According to DFT-r2SCAN, ZrMo2AlN4 (P3m1) has a density of states within about 0.2 eV of the Fermi energy of 0.401 states/eV per atom. At the DFT (LDA) level, BaAgN2 (P4/mmm) (constrained to the BaAgO2 lattice) shows a density of states within about 0.2 eV of the Fermi energy of 1.218 states/eV per atom and an average band velocity magnitude at EF of 3.078 10⁵ m/s. At the r2SCAN+D3(BJ)-ATM level, TaCuGa2 (P4/mmm) shows a density of states within about 0.2 eV of the Fermi energy of 0.197 states/eV per atom and an average band velocity magnitude at EF of 8.391 10⁵ m/s. According to optPBE-vdW, TaTiV2N4 (Pmm2) has a density of states within about 0.2 eV of the Fermi energy of 0.583 states/eV per atom. According to optB88-vdW, Zn3Al (C2/m) (ε_biax = -2% in the (010) plane) has a density of states within about 0.2 eV of the Fermi energy of 0.278 states/eV per atom and an average band velocity magnitude at EF of 13.72 10⁵ m/s. According to HSEsol, BaAlIn3 (I4mm) (on the lattice of BaMgIn3) has a density of states within about 0.2 eV of the Fermi energy of 0.282 states/eV per atom. According to DFT-PBEsol, Sr2ZnAl (R3m) has a density of states within about 0.2 eV of the Fermi energy of 0.979 states/eV per atom, an average band velocity magnitude at EF of 3.305 10⁵ m/s, a shear modulus (VRH average) of 10.36 GPa, a Hill Young's modulus EH of 26.51 GPa, a single-crystal elastic constant C11 of 49.78 GPa and a single-crystal elastic constant C12 of 6.74 GPa. At the rev-vdW-DF2 level, hexagonal Sb2Te (P-3m1) (+3% biaxial strain in the (0001) plane, other dimensions held) shows a density of states within about 0.2 eV of the Fermi energy of 0.054 states/eV per atom, a total energy per atom referenced to zero strain of 17.21 meV atom⁻¹ and an average in-plane normal stress (+ tensile, − compressive) of 2.747 GPa. According to optB88-vdW, Ta2PtPd (Cmmm) (ε_biax = +1% in the (001) plane) has a density of states within about 0.2 eV of the Fermi energy of 0.676 states/eV per atom, an average band velocity magnitude at EF of 5.216 10⁵ m/s and an average in-plane normal stress (+ tensile, − compressive) of 4.566 GPa. According to LAK, Ti2Zn2C (R-3m) has a density of states within about 0.2 eV of the Fermi energy of 0.361 states/eV per atom. According to DFT (LDA), BaMgHg2Al2 (P-3m1) (constrained to the BaMgAu2Al2 lattice) has a density of states within about 0.2 eV of the Fermi energy of 0.417 states/eV per atom. At the MS0 level, Zr2SiN (R-3m) (on the lattice of Zr2AlN) shows a density of states within about 0.2 eV of the Fermi energy of 0.435 states/eV per atom and an average band velocity magnitude at EF of 6.054 10⁵ m/s. According to DFT-PBEsol, Ni2CuGa3 (P-3m1) has a density of states within about 0.2 eV of the Fermi energy of 0.300 states/eV per atom, a shear modulus (VRH average) of 41.83 GPa, a Hill Young's modulus EH of 115.3 GPa, a single-crystal elastic constant C11 of 246.8 GPa, a single-crystal elastic constant C12 of 124.6 GPa and a single-crystal elastic constant C13 of 105.3 GPa. At the r2SCAN+SOC level, Ca2HfZrSbP3 (Pm) (ε_biax = -1% in the (001) plane) shows a density of states within about 0.2 eV of the Fermi energy of 0.148 states/eV per atom. According to DFT (LDA), Ir2RhPt (I-4m2) has a density of states within about 0.2 eV of the Fermi energy of 1.041 states/eV per atom and an average band velocity magnitude at EF of 4.805 10⁵ m/s. According to DFT-r2SCAN, Ti6CuTe2 (P-62m) (remark: doubtful: the average over energy may be far from the value at the Fermi level itself, and can even change the other way) has a density of states within about 0.2 eV of the Fermi energy of 0.586 states/eV per atom.